Calculated properties

When the (101) surface of θ-CuAl2 (I4/mcm) is calculated with DFT (r2SCAN), the work function is 4.62 eV. We ran r2SCAN+rVV10 on Cmcm HfTe₅(010)/Fd-3m Ge(111) and found that its shortest distance across is 2.55 Å and its interface dipole is -0.344 eV. When MnAl2Si (P63/mmc) is calculated with DFT (r2SCAN), the largest atomic moment is 0.80 μB, the magnetisation is 0.00 T, the size of the spin polarisation at Fermi level is 0.00 % and the lead of parallel spins over the best other order is -12 meV per magnetic atom. When Pnma MoO₃(100)/I4/mcm SrS₂(001) is calculated with r2SCAN+rVV10, the work of separation is 0.425 J/m², the shortest distance across is 2.64 Å and the interface dipole is 1.36 eV. We ran r2SCAN+rVV10 with HSE06 band edges on a Fm-3m Cu(100) contact to Cmce FeSi₂(010) (remark: this method failed a lab check: a barrier's change between two metals on one substrate) and found that its electron barrier is 1.13 eV and its hole barrier is 0.493 eV. We ran r2SCAN+rVV10 on Im-3m W(110)/I4/mmm Ba₂ZnN₂(110) and found that its shortest distance across is 1.88 Å and its interface dipole is 2.93 eV. We ran r2SCAN+rVV10 with HSE06 band edges on C2/m Al2O3(100) on R-3m Ba3Nb2O8(01-15) and found that its valence offset (film less substrate) is 0.268 eV and its conduction offset (film less substrate) is 0.716 eV. We ran r2SCAN+rVV10 on Cu₃GeTe₄ (I-42m, #121) and found that its net moment is 0.00 μB per atom.